Calculated properties

Calculations on HgMg$_{3}$O$_{6}$Zn$_{2}$ (C2) with revPBE+D3(BJ) yield a m$_{h}$* (harmonic average over directions) of 0.700 m_e.

Calculations on Al$_{5}$As$_{2}$P$_{3}$ (R3m) with DFT-PBE yield a m$_{h}$* (harmonic average over directions) of 0.353 m_e.

Calculations on AlIn$_{3}$O$_{6}$ (Cm) with DFT-PBEsol yield a m$_{h}$* (harmonic average over directions) of 1.515 m_e.

With PBE+D3(BJ), we obtain for a 2D sheet of platinum disulfide (P$\bar{3}$m1) (2-layer) a m$_{h}$* (harmonic average over directions) of 0.500 m_e.

Calculations on BaPbSSe (R3m) with rSCAN yield a m$_{h}$* (harmonic average over directions) of 0.432 m_e.

Calculations on O$_{4}$SiSn (P2$_{1}$) with PBE+D3(BJ) (remark: doubtful) yield a m$_{h}$* (harmonic average over directions) of 4.635 m_e.

Calculations on AlGaN$_{8}$Sc$_{4}$Y$_{2}$ (P1) with DFT-r2SCAN yield a m$_{h}$* (harmonic average over directions) of 0.533 m_e and a mixing energy relative to YSc$_{2}$AlN$_{4}$ and YSc$_{2}$GaN$_{4}$ in the Cm structure of 0.618 meV/atom.

Calculations on a 2D sheet of S$_{3}$SeSn$_{2}$ (P$\bar{3}$m1) (2-layer) with DFT (LDA) yield a m$_{h}$* (harmonic average over directions) of 0.457 m_e.

With DFT-PBE, we obtain for In3Ga2AlP6 (Pm) a m$_{h}$* (harmonic average over directions) of 0.177 m_e and a mixing energy relative to Ga$_{5}$AlP$_{6}$ and In$_{5}$AlP$_{6}$ in the Pm structure of 14.69 meV/atom.

With DFT-PBEsol, we obtain for Li$_{2}$NbO$_{6}$Ta (R$\bar{3}$) a m$_{h}$* (harmonic average over directions) of 1.678 m_e, a polycrystalline shear modulus in the Voigt-Reuss-Hill approximation of 99.37 GPa, a polycrystalline Young's modulus (Hill) of 243.6 GPa, an elastic tensor component C$_{11}$ of 269.9 GPa and an elastic tensor component C$_{12}$ of 51.66 GPa.

With rev-vdW-DF2, we obtain for a 2D sheet of thallium fluoride-I (1L) a m$_{h}$* (harmonic average over directions) of 1.055 m_e.

Calculations on a sheet of GaTe (R3m) (1 layer) with PBE+D3(BJ) yield a m$_{h}$* (harmonic average over directions) of 2.092 m_e.